- SrCaZnGe [F4̄3m, cubic]: r2SCAN L* value 80, a* value 4, colour coordinate b* 2, C* (CIELAB color) 4